HSE run on alpha-quartz SiO₂ (P3₂21), interstitial potassium atom, total spin moment of 0 μB in the +1 charge state and 1 μB in the 0 charge state (remark: one charge is never the lowest (negative U); one vibration describes it poorly; from an extrapolated curve; such values missed their lab check) finished: S (q = 0, from the q = +1 geometry) = 120
DD-r2SCAN run on monoclinic HfO₂, interstitial nitrogen atom, total spin moment of 0 μB in the -1 charge state and 1 μB in the -2 charge state (remark: a lower electronic state was found; one charge is never the lowest (negative U); one vibration describes it poorly; such values missed their lab check) finished: S (q = -1, from the q = -2 geometry) = 93, 1D effective phonon energy ħΩ, charge -1, -1/-2 CCD = 32 meV, 1D effective phonon energy ħΩ, charge -2, -1/-2 CCD = 31 meV
HISS run on β-Si₃N₄, hydrogen-boron pair (Hᵢ–B_Si), overall spin moment 0 μB when the defect charge is 0, 1 μB when it is -1, metastable arrangement when it is 0 (remark: a lower electronic state was found; one charge is never the lowest (negative U); one vibration describes it poorly; from an extrapolated curve; such values missed their lab check) finished: S (q = -1, from the q = 0 geometry) = 37